BaTiWO6 [P312] by HSE06 (remark: doubtful) → electron band mass 2.24 m_0
Rb$_{2}$CaMgBi$_{2}$ [#115] by LDA → electron band mass 0.09 m_0
NaLaSSe [#160] by HSE06 → electron band mass 0.56 m_0
Sr$_{3}$Y$_{2}$O$_{6}$ [#139] by PBEsol → electron band mass 0.39 m_0
PbSc$_{2}$GeO$_{6}$ [#146] by r2SCAN → electron band mass 0.80 m_0
Rb$_{2}$PbCd$_{2}$S$_{4}$ [#12] by PBEsol → electron band mass 0.52 m_0
NaBeP [#129] by mBEEF → electron band mass 0.49 m_0
Li$_{5}$InO$_{4}$ [#10] by r2SCAN+rVV10 → electron band mass 0.52 m_0
CaZn$_{2}$As$_{2}$ [#164] by LDA → electron band mass 0.19 m_0
RbKCaPbO$_{4}$ [#10] by optB88-vdW → electron band mass 0.33 m_0
ordered Cs$_{0.25}$Rb$_{1.75}$Te [#6] by PBEsol → electron band mass 0.24 m_0
Tl$_{2}$CdPbBr$_{6}$ [#146] by PBEsol → electron band mass 0.41 m_0
NaLa2TaS5O [P1] by PBEsol (remark: doubtful) → electron band mass 0.92 m_0
Co$_{2}$SbAsTe$_{2}$ [#4] by PBEsol+U (remark: doubtful: the gap is so narrow that the bands may be inverted) → electron band mass 2.05 m_0
Mg2ZnSTe2 [Imm2] by PBEsol+D3(BJ) → electron band mass 0.19 m_0
FrCs$_{5}$H$_{2}$F$_{4}$ [#12] by r2SCAN → electron band mass 0.48 m_0
Pb2HfOS3 [Immm] by MS1 → electron band mass 0.23 m_0
CsRb$_{2}$Br$_{3}$F$_{6}$ [#12] by PBEsol → electron band mass 1.10 m_0
Ga$_{2}$AlPAs$_{2}$ [#119] by BEEF-vdW → electron band mass 0.07 m_0
Na2TeBr4I2 [I4/m] by HSE06 (remark: doubtful) → electron band mass 0.25 m_0
Ca$_{3}$PF$_{3}$ [#11] by HSE06 → electron band mass 0.57 m_0
AgTlGeBr$_{6}$ [#149] by PBEsol (remark: doubtful: the gap is so narrow that the bands may be inverted) → electron band mass 0.90 m_0
Sc$_{2}$InGa$_{2}$N$_{5}$ [#107] by r2SCAN → electron band mass 0.13 m_0
Li$_{2}$MgZnSb$_{2}$ [#115] by PBEsol (remark: doubtful) → electron band mass 0.10 m_0